Within GGA-PBEsol, orthorhombic Al2Ga2PAs3 in Amm2 is found to have a volume of 22.2 Å³ per atom.
Within GGA-PBE, cubic Sc3AlN4 in Pm-3m is found to have a volume of 10.9 Å³ per atom.